Formula; Space group; System; Method; Remark; Result
Hf2MnCo3; R-3m; ruthenium substitutional on cobalt (Ru_Co), 1 of 12 replaced; DFT (r2SCAN); doubtful; total magnetic moment per cell 21.62 μ_B
Cs3H2F; P-3m1; neutral lithium interstitial (Li_i), 24-atom simulation cell; r2SCAN+D3(BJ)-ATM; doubtful: the moment doesn't fit the electron count, so bands are partly filled on this k-mesh; "total magnetic moment per cell 0.775 μ_B; largest on-site spin moment 0.031 μ_B"
B3N2P; C222; neutral N vacancy (site 1 of 3), 72-atom cell; DFT (PBEsol); -; "total magnetic moment per cell 0.999 μ_B; largest on-site spin moment 0.069 μ_B"
Cs2VF4; I4/mmm; Cl substituting for F (next to 1 V), 1 in 20; r2SCAN+rVV10; not the ground state; "total magnetic moment per cell 15 μ_B; largest on-site spin moment 2.407 μ_B"
Ca3WO6; R-3; tantalum substitutional on tungsten (Ta_W) (site 1 of 2), 1 of 4 replaced; DFT (PBEsol); -; "total magnetic moment per cell 1 μ_B; largest on-site spin moment 0.083 μ_B"
Ba3SiO5; I4/mcm; germanium substitutional on oxygen (Ge_O) (next to 6 Ba), 1 of 20 replaced; hybrid DFT (HSE06); -; "total magnetic moment per cell 2 μ_B; largest on-site spin moment 1.004 μ_B"
Ag3VTe4; Pmn2_1; molybdenum substitutional on vanadium (Mo_V), 1 of 4 replaced; r2SCAN+D3(BJ)-ATM; -; "total magnetic moment per cell 1 μ_B; largest on-site spin moment 1.149 μ_B"
MgInCl3; Pm-3m; neutral Cl-on-In antisite, 40-atom cell; DFT (LDA); doubtful: the cell's symmetry or starting geometry may have kept it from a lower structure; "total magnetic moment per cell 0.000 μ_B; largest on-site spin moment 0.000 μ_B"
LiZrPdIn; F-43m; neutral antisite zirconium on the palladium sublattice (Zr_Pd), 32-atom simulation cell; r2SCAN+D3(BJ); doubtful: the moment doesn't fit the electron count, so bands are partly filled on this k-mesh; "total magnetic moment per cell 3.539 μ_B; largest on-site spin moment 0.923 μ_B"
FeWO4Cl; P4/nmm; neutral Cl interstitial, 28-atom cell; rVV10; not the ground state; "total magnetic moment per cell 19 μ_B; largest on-site spin moment 3.763 μ_B"
La2TeH4; R-3m; phosphorus substitutional on tellurium (P_Te), 25% P substitution; mBJ; -; "total magnetic moment per cell 1 μ_B; largest on-site spin moment 0.363 μ_B"
KSb4F13; I-4; neutral F vacancy (site 3 of 4), 36-atom cell; DFT (r2SCAN); -; "total magnetic moment per cell 1 μ_B; largest on-site spin moment 0.141 μ_B"
WMoSe4; R3m; neutral Mo-on-Se antisite (site 4 of 4), 24-atom cell; rVV10; -; "total magnetic moment per cell 2 μ_B; largest on-site spin moment 1.536 μ_B"
Na4MoN2O2; P-1; F substituting for O (4-fold site), 1 in 8; DFT (r2SCAN); -; total magnetic moment per cell 1 μ_B
Cs2UBr6; Fm-3m; gadolinium substitutional on uranium (Gd_U), 1 of 4 replaced; DFT (r2SCAN); -; "total magnetic moment per cell 12 μ_B; largest on-site spin moment 6.760 μ_B"
CaTiGe2O7; C2; phosphorus substitutional on oxygen (P_O) (site 2 of 4), 1 of 21 replaced; r2SCAN+D3(BJ)-ATM; -; "total magnetic moment per cell 1 μ_B; largest on-site spin moment 0.383 μ_B"